Relaxed structures from a DFT study of the aqueous cleavage of the Ti-O bond of Ti(OH)3-OTi(OH)3 (a cluster model of TiO2) by HF2⁻; no further explicit waters

They can include metastable forms and fragments. Learned potentials proposed many of the starting structures.

The reactants' complex (2 F, 7 H, 7 O and 2 Ti atoms, charge -1, singlet), relaxed in B3LYP-D4 in a continuum of water:
18
pbc="F F F"
O -1.447 1.641 0.916
Ti -1.745 -0.12 0.583
O -0.916 -1.082 1.891
O -3.542 -0.442 0.562
O -0.908 -0.538 -0.977
Ti 0.804 -0.449 -1.597
O 1.304 1.298 -1.475
O 0.991 -1.079 -3.299
O 1.849 -1.415 -0.468
F 1.678 -0.178 1.971
F 1.254 1.936 1.197
H -0.505 1.905 1.043
H 0.034 -0.867 2.041
H -3.972 -1.211 0.154
H 1.342 1.674 -0.564
H 0.398 -0.87 -4.039
H 1.9 -1.089 0.462
H 1.482 0.887 1.599

The products' complex (2 F, 7 H, 7 O and 2 Ti atoms, charge -1, singlet), relaxed in B3LYP-D4 in a continuum of water:
18
pbc="F F F"
O -1.644 0.399 -1.272
Ti -1.872 -0.843 0.139
O -0.594 -2.209 -0.144
O -1.383 0.052 1.732
O -3.427 -1.434 0.198
Ti 2.139 0.528 0.166
O 1.732 -1.034 -0.617
O 0.759 1.436 -1.262
O 1.066 1.017 1.514
F 3.556 -0.075 1.198
F 3.257 1.779 -0.612
H -2.334 0.688 -1.886
H -0.795 -3.134 -0.346
H -1.956 0.199 2.498
H 0.879 -1.545 -0.472
H -0.181 1.077 -1.3
H 0.121 0.698 1.649
H 0.678 2.399 -1.184

An intermediate (2 F, 7 H, 7 O and 2 Ti atoms, charge -1, singlet), relaxed in B3LYP-D4 in a continuum of water:
18
pbc="F F F"
O -0.209 -1.974 1.245
Ti -0.515 -1.516 -0.55
O 1.031 -1.594 -1.493
O -1.754 -2.632 -1.344
O -1.069 0.142 -0.406
Ti -0.629 1.811 0.458
O 0.968 2.176 0.117
O 2.502 0.671 -1.515
O -0.237 0.525 2.193
F -1.6 2.792 -0.805
F -1.268 2.894 1.854
H 0.461 -2.622 1.513
H 1.612 -0.785 -1.556
H -2.708 -2.456 -1.333
H -0.846 0.649 2.937
H 2.515 1.11 -2.379
H -0.203 -0.452 1.999
H 1.95 1.262 -0.934

An intermediate (2 F, 7 H, 7 O and 2 Ti atoms, charge -1, singlet), relaxed in B3LYP-D4 in a continuum of water:
18
pbc="F F F"
O 0.317 0.68 -3.596
Ti 0.023 0.823 -1.788
O -0.257 2.601 -1.411
O -1.356 -0.16 -1.267
O 1.508 0.251 -0.886
Ti 1.919 -0.593 0.666
O 1.335 0.441 2.022
O -1.291 0.103 2.489
O 0.983 -2.117 0.724
F -1.534 -1.761 0.651
F 3.705 -0.911 0.801
H -0.065 -0.027 -4.139
H -0.883 2.906 -0.736
H -1.462 -0.827 -0.501
H -0.03 -2.065 0.7
H -1.457 -0.601 1.805
H -1.818 0.864 2.203
H 0.364 0.393 2.263

An intermediate (2 F, 7 H, 7 O and 2 Ti atoms, charge -1, singlet), relaxed in B3LYP-D4 in a continuum of water:
18
pbc="F F F"
O 0.411 0.603 -3.082
Ti 0.217 1.323 -1.402
O 1.927 -2.218 1.465
O -1.477 1.297 -0.872
O 1.203 0.331 -0.226
Ti 1.066 -0.576 1.34
O -0.357 -0.105 2.378
O 0.877 3.037 -1.463
O -0.51 -1.819 0.327
F -2.476 -0.265 0.811
F 2.356 0.309 2.298
H -0.252 0.025 -3.493
H -1.378 -1.32 0.397
H -1.932 0.69 -0.187
H -0.343 -1.955 -0.618
H 1.424 -3.034 1.32
H 0.502 3.768 -0.946
H -1.256 -0.09 1.954

The reactants' complex (2 F, 7 H, 7 O and 2 Ti atoms, charge -1, singlet), relaxed in B3LYP-D4 in a continuum of water:
18
pbc="F F F"
O 2.173 2.513 -0.596
Ti 0.451 1.883 -0.508
O -0.602 3.066 -1.437
O -0.094 1.709 1.182
O 0.373 0.254 -1.31
Ti -0.236 -1.438 -1.036
O -1.731 -1.328 -0.011
O -0.595 -2.296 -2.61
O 1.015 -2.391 -0.125
F -0.97 -0.415 2.384
F 0.863 -1.827 2.557
H 2.81 2.413 0.13
H -1.515 3.282 -1.189
H -0.44 0.909 1.672
H -1.592 -0.994 0.912
H -1.025 -1.879 -3.374
H 1.079 -2.272 0.851
H 0.035 -1.188 2.506
